formula, space group, system, functional, remark, surface energy [J/m²]
Zr2N, P42/mnm, (301) surface, DFT-r2SCAN, -, 2.2
Li3Co4Si8, "Pm-3m, cubic", "(221) facet, spin-unpolarized", DFT-PBEsol, -, 1.1
CaY7N8, Fm-3m, (100) surface, DFT-r2SCAN, -, 1.1
InSnSbO6, "P42nm, tetragonal", (100) facet, DFT-r2SCAN, -, 1.4
SiPF7, "P213, cubic", "(111) facet, alternative termination", DFT-r2SCAN, -, 0.0
WMo3N6, "P63/mcm, hexagonal", (10-12) facet, DFT-r2SCAN, -, 2.3
CsLu4Ga3Sn2O15, "P3, trigonal", (0001) facet, DFT-r2SCAN, may be polar, 0.5
TlVCl6, "C2/c, monoclinic", (100) facet, r2SCAN+rVV10, -, 0.2